Calculated properties

1. bare Ge(100) in the p(2×2) buckled-dimer reconstruction, C atom (bonded to N and 2 C; one of 2 alike) of intact adsorbed benzotriazole, adsorbed at a surface density of 0.78 × 10¹⁴ per cm²: r2SCAN ΔSCF on r2SCAN+rVV10 geometries (remark: its lab check passed, but had no case like this; less sure, as electrons probably drifted into a level that the hole pulls down) EB(C 1s) (adsorbate-free surface E_vac = 0, calibrated to one experimental line) 291.34 eV
2. β-Ga2O3 in #12, pair made of Ca substituting for Ga and a Ga vacancy defect (Ca(Ga)–Vac(Ga)), Ga sites with 4 O at avg. 1.84 Å and 6 O at avg. 2.00 Å, spin moment 2 μB for charge +2 and 1 μB for charge +1, metastable state at charges +2 and +1: HISS (remark: one charge is never the lowest (negative U); the same atoms are lower as another defect; may be a broken-symmetry spin state; such values missed their lab check) emission bandwidth at 0 K for electron capture by a center of charge +2 0.62 eV
3. alpha-Al2O3, N interstitial defect (N(i)), N↑ − N↓ equivalent to 0 μB at q = +3 and 1 μB at q = +2: HISS + one-dimensional multiphonon theory with HSE06 coupling (remark: the same atoms are lower as another defect; the carrier changes its orbital on the way; the repulsion is overstated; depends on where the coupling is taken; such values missed their lab check badly, and real capture can be far faster) σp (direct multiphonon, 300 K, q = +2) 1.1e-22 cm²
4. an O vacancy with added H near the interface of amorphous ZrO2 on amorphous Al2O3, 5.2 Å into the amorphous Al2O3 from interface 1: HSE06 (remark: one site in one model; not checked against measurements) energy released on binding a free H atom, with the defect in charge state 0 both before and after 2.00 eV
5. alpha-GaN, pair made of Fe substituting for Ga and O substituting for N (Fe(Ga)–O(N)), charge 0, spin 2, about Cs symmetry, nucleus: Ga with 4 N at 1.92 to 1.96 Å, 3.09 Å from the atom with the most spin, mean of 2 alike: r2SCAN on HSE06 geometries (remark: the isotropic part lacks core polarization; in a test radical the isotropic part was over 25% off the all-electron value) gallium-69 contact hyperfine constant 9.43 MHz, axial hyperfine coupling constant b of ⁶⁹Ga (with A∥ = a + 2b) 0.75 MHz
6. a single Rh adatom on bare α-quartz SiO2(0001), closed by siloxane bridges: HSE06+D3(BJ)//r2SCAN+rVV10 (remark: the same calculation in r2SCAN+rVV10 missed its lab check on metal adatoms; the adatom is metastable, as it's lower once it enters or rearranges the surface; functionals disagree on its spin) Eb of the adatom relative to the free atom (negative = bound) -0.394 eV
7. host Si-O bond close to the interface of an amorphous Al2O3 film on amorphous SiO2, 0.4 Å into the amorphous Al2O3 from interface 1, total charge 0, reaction: Si-O + H2O → Si-OH + H-O: HSE06 + transition-state theory with a kT/h prefactor (remark: one path at one site in one model; not checked against measurements) log10 of the reverse-reaction rate per second with zero-point vibrational energy correction, 125 °C -11.3, log10 of the reverse-reaction rate per second with zero-point vibrational energy correction, 400 °C -1.2
8. monoclinic HfO2 in #14, vanadium substituting for Hf, charge -1, spin 1, about C1 symmetry, nucleus: O with 3 Hf at 2.12 to 2.18 Å and 1 V at 2.30 Å, 2.3 Å from the atom with the most spin: DD-PBE0 on HSE06 geometries ¹⁷O isotropic hyperfine coupling constant 1.42 MHz, ¹⁷O anisotropic HFCC A_aniso (A∥ = A_iso + 2A_aniso) 0.84 MHz, ¹⁷O quadrupole coupling constant -0.48 MHz, ∫(ρ↑ − ρ↓) dV over the atom's Voronoi cell 0.000 electrons
9. reaction Si3H8* → SiH3SiH2* + SiH3* on Ru/Si-terminated CsCl-type RuSi(110) precovered with 7.2 Cl per nm², simulation cell of 0.97 nm² in the surface plane: harmonic transition-state theory on RPBE//rev-vdW-DF2 (remark: the surface itself rearranges; the layer rearranges into a higher form than its reference, and a lower one may exist; any barrier to entering the layer is left out; only an estimate, as no saddle converged) log₁₀ of the reaction probability per gas-surface collision at 300 °C, without blocking by the layer -11.5
10. bixbyite In2O3 in Ia-3, Mg on In's site next to Sn on In's site, charge +1, spin 1/2, on the In site with 6 O at a mean 2.18 Å and the In site with 6 O at a mean 2.19 Å, about C1 symmetry, nucleus: In with 5 O at 2.09 to 2.19 Å, 2.6 Å from the atom with the most spin: r2SCAN on HSE06 geometries indium-115 quadrupole coupling constant eQV_zz/h -116 MHz, ∫(ρ↑ − ρ↓) dV over the atom's Voronoi cell -0.004 electrons
11. hexagonal Hf in #194, cleavage fracture on (10-10) planes, cleaved between atomic layers spaced 1.84 Å apart: PBEsol on rescaled r2SCAN geometries (remark: not checked against measurements; may be of another magnetic state) relaxed cleavage energy (sum over both faces, 1×1 cell) 4.08 J/m², sum of the unrelaxed surface energies of the two cleavage faces (γ1 + γ2) 4.15 J/m², ideal cleavage strength (rigid separation, estimated at the opening where the r2SCAN stress peaks) 20.5 GPa
12. clean a-InGaZnO4, band of the antisymmetric C-H stretch of CH3 bonded to two Zn (the lower in wavenumber of 2 such; one mode per cell) at the reacting site after the step AlMe2* → AlMe* + Me* (earlier: AlMe3 monomer dissociates at its bond to Me), lateral cell size 1.2 nm²: rev-vdW-DF2 (remark: such values missed their lab check in r2SCAN+rVV10; one small patch, and a learned potential made the glass; the product may have lower forms) harmonic frequency 2953 cm⁻¹